DFT results

When zinc-blende InP [F-43m] (+3% uniaxial strain along [001]) is calculated with rev-vdW-DF2, the strain-induced change in total energy is 4.016 meV/atom and the applied uniaxial stress (σ > 0 for tension) is 1.680 GPa.

We ran PBEsol on RuCuNb2 [P4/mmm] and found that its frequency of the lowest Γ-point optical mode (negative values denote imaginary frequencies) is 118.0 cm⁻¹.

We ran GFN1-xTB (tight binding) on ZrS [P4/nmm, #129] (+2.25% shear deformation between [100] and [001]) (remark: doubtful: the cells may differ in a second way, such as a distortion that only some of them made, so their differences needn't come from the stated change) and found that its density of states within about 0.2 eV of the Fermi energy is 2.853 states/eV per atom, its avg. Fermi velocity v_F is 0.759 10⁵ m/s, its strain-induced change in total energy is -11.72 meV/atom and its τ is -2.292 GPa.

When rhombohedral KNbO₃ [R3m, #160] is calculated with HSE06@PBE, the computed direct gap E_g,dir is 4.828 eV.

When MoZn₃ [P6₃/mmc, #194] is calculated with PBEsol, the density is 8.726 g/cm3, the average nearest-neighbor distance ⟨d_NN⟩ is 2.672 Å, the a is 5.352 Å, the unit-cell parameter c is 4.481 Å and the average Zn-site bond length (12 nearest neighbors) is 2.699 Å.

When K3AgBr4 [Pm-3m] is calculated with PBE, the atomic volume is 33.9 Å³/atom.

When TiRuGe [P4/nmm, #129] is calculated with PET-MAD-S 1.6 (machine-learned potential), the elastic tensor component C44 is 68.13 GPa, the Voigt-Reuss-Hill Poisson ratio ν_VRH is 0.285, the isotropic aggregate V_P is 5.752 km s⁻¹, the shear sound speed (polycrystalline) is 3.154 km s⁻¹ and the Debye temperature (elastic) is 414.2 K.

When antiperovskite MgCNi₃ (biaxial ε_∥ = +1%, (001) plane) is calculated with PBE, the atomic volume is 11.3 Å³/atom.

When YGaN₂ [P3m1, #156] (-3% biaxial strain parallel to (0001), zero out-of-plane strain) is calculated with GLLB-SC (remark: doubtful), the hole eff. mass (directional harmonic avg.) is 2.890 m_e.

When TaSb₂ [I4/mcm, #140] is calculated with LDA, the density of states within about 0.2 eV of the Fermi energy is 0.604 states/eV per atom.

When Hf2NbCN2 [P-3m1] is calculated with PBEsol, the bulk modulus B_0 is 287 GPa.

When Ga₂AlPAs₂ [I4̄m2, #119] is calculated with PBE+D4, the atomic volume is 21.9 Å³/atom.